Calculated properties

When interstitial O in amorphous In-Ga-Zn oxide (In:Ga:Zn = 2:3:1) (at a site where it rests at charge 0 as a peroxide ion, with O bonded to Ga at 1.97 Å, In at 2.33 Å, In at 2.57 Å, and O bonded to In at 2.28 Å, In at 2.43 Å) is calculated with DFT-HSE06 (remark: a learned potential made the glass; not checked against measurements, and a related check on crystals missed; one site in one model), the (0/2−) transition level above the valence band is 1.64 eV.

We ran r2SCAN on r2SCAN+rVV10 geometries on a Cl atom (in ClGa; bonded to Ga) of reacted GaCl3 (split into ClGa (on Rh) and 2 × Cl (on Rh)) on bare Rh(111) (coverage 1.01 per nm²) (remark: other products may be lower) and found that its Bader charge on Cl in the ground state is -0.54 e.

When P trapped at a vacancy of Co in CoAl [Pm-3m] (P next to 8 Al and 6 Co) is calculated with DFT-r2SCAN (remark: run without spin, though r2SCAN would give the crystal moments; rough, from a coarse k-mesh), the defect relaxation volume is 5.6 Å^3.

When an ordered monolayer of the phosphonic acid C10H6F17O3P (R-PO(OH)2 → RPO3H* + ½ H2, R = 1H,1H,2H,2H-perfluorodecyl) on pristine (110) facet of Cu (3.19 molecules per nm², 2 per cell) is calculated with BEEF-vdW on rev-vdW-DF2 geometries (remark: not checked against measurements; a thicker slab binds a little more weakly), the SAM formation energy per molecule vs the unfunctionalized surface and gas-phase precursor (negative if exothermic) is -2.31 eV.

We ran RPBE//rev-vdW-DF2 on the reaction SiHCl3* → SiCl3* + H* on Si-terminated MnP-type RhSi(011) (axes b < a < c) precovered with 10.1 F per nm² (1.58 nm² cell) (remark: the layer has a lower arrangement that the search missed; the surface itself rearranges; counts from the reactant's rearranged layer; the top may be too high, as its layer is in a higher form than the reactant's; may include a further rebuilding of the surface; it binds differently on the clean surface) and found that its change in transition-state energy from the clean surface, with both energies relative to the gas is 1.44 eV.

When the etch step (*Si)(*SiF)2SiF + NH3(g) → (*Si)(*SiF)2Si(NH2) + HF(g) (NH3 replacing F) on Si(110):F (1 F per top Si) (1.25 nm² cell) is calculated with rev-vdW-DF2//r2SCAN+rVV10 (remark: r2SCAN+rVV10 missed its lab check on barriers), the ΔE‡ relative to the adsorbed reactants is 0.84 eV, the ΔE‡ measured from the separated reactants is 0.14 eV, the ΔE‡_rev (from an intermediate) is 0.69 eV and the effective barrier (largest energy rise from an earlier to a later state along the pathway, including desorption) is 1.13 eV.

We ran HISS on an O vacancy holding one H in amorphous In-Si oxide (In:Si = 14:1) (remark: a learned potential made the glass; not checked against measurements; leaves out levels buried in the valence band; some of its traps are shallow in r2SCAN, and may ionise in a larger cell) and found that its scatter (standard deviation) over sites of the occupied Kohn-Sham defect level, q = -1 is 0.40 eV.

We ran HISS on interstitial O near the interface of amorphous HfO2 on amorphous Al2O3 (0.3 Å into the amorphous Al2O3 from interface 2, bonded to 2 Al + 1 Hf at charge 0, bonded to 2 Al + 1 Hf at charge -2) (remark: one site in one model; includes a wider rearrangement of the stack; the defect moves or rebonds away from this site; not converged with the cell's size; the same calculation in HSE06 missed its lab check) and found that its spacing of the (q/q−1) and (q+1/q) charge transition levels, U_eff = ε(q/q−1) − ε(q+1/q), at q = -1 is -1.47 eV.